DFT results

## C4Cl3CoO4Ge [R3], at 1.5 GPa
SevenNet-l3i5+D3(BJ) (machine-learned potential) results
volume: 17 A^3/atom

## Ni2AgPt4 [Imm2]
EAM (force field) results
volume: 14 A^3/atom